V_N–2H complex near the Al2O3/GaN(0001) interface, at a depth of 6.2 Å in GaN, measured from interface 2 between its N face (000-1) and Al2O3 by DFT-HSE06 (remark: one site in one model; one charge is only metastable; this method missed its lab check) -> transition level above valence band of GaN (+1/0) 3.35 eV
a Ga vacancy near the interface of SiO2 on GaN(1-100), 4.3 Å into the GaN from interface 2, at a site bonded to 4 N by DFT-r2SCAN (remark: one site in one model; a metastable level in HSE06; the defect moves or rebonds away from this site; the same calculation in HSE06 missed its lab check) -> transition level above valence band of GaN (+1/0) 0.02 eV
interstitial hydrogen close to the interface between pseudomorphic Al0.5Ga0.5N and GaN(0001), interface 1 (Ga-polar (0001) GaN vs Al0.5Ga0.5N), 6.3 Å into Al0.5Ga0.5N, nearest neighbours 1 Ga + 1 N for charge +1, 2 Al + 1 Ga for charge -1 by HISS (remark: one site in one model; one charge is only metastable; the H stays a proton, with its electrons on the stack's own atoms; the same calculation in HSE06 missed its lab check) -> transition level above valence band of GaN (+1/0) 4.17 eV
an N vacancy near the interface of Si3N4 on GaN(1-100), 5.2 Å into the amorphous Si3N4 from interface 2, at a site bonded to 3 Si by TASK (remark: one site in one model; its rebonding leaves an atom further out short of a bond; the same calculation in HSE06 missed its lab check) -> transition level above valence band of GaN (+3/+1) 2.20 eV
nitrogen vacancy near the Al2SiO5/GaN(0001) interface, GaN side of interface 2, the N-face (000-1) of GaN facing Al2SiO5, 6.2 Å in, 4 Ga neighbours by TASK (remark: one site in one model; a metastable level in HSE06; the same calculation in HSE06 missed its lab check) -> transition level above valence band of GaN (+3/+2) 0.00 eV
Ga vacancy near the interface of a HfO2 layer on a GaN(0001) substrate, GaN side of interface 1, the Ga-face (0001) of GaN facing HfO2, 6.1 Å in, 4 N neighbours by DFT-HSE06 (remark: one site in one model; a metastable level; this method missed its lab check) -> transition level above valence band of GaN (-1/-2) 1.73 eV, transition level below conduction band of GaN (-1/-2) 1.48 eV, transition level above valence band of amorphous HfO2 (-1/-2) 2.85 eV, transition level below conduction band of amorphous HfO2 (-1/-2) 2.70 eV
near-interface V_N in a pseudomorphic Al0.25Ga0.75N/GaN(0001) heterostructure, 1.6 Å into the Al0.25Ga0.75N from interface 2, the N face, (000-1), of GaN against Al0.25Ga0.75N by DFT-r2SCAN (remark: one site in one model; one charge is only metastable; the same calculation in HSE06 missed its lab check) -> transition level above valence band of GaN (+3/+2) -0.10 eV, transition level above valence band of GaN (+3/+1) -0.11 eV, transition level above valence band of GaN (+2/+1) -0.13 eV, transition level above valence band of GaN (+1/0) 2.47 eV, transition level above valence band of GaN (0/-1) 2.72 eV